Simulation summary

formula	space group	theory	density of states N(E) averaged over approximately EF ± 0.2 eV [states/eV per atom]
orthorhombic LuScMn4C4	F222	r2SCAN	0.688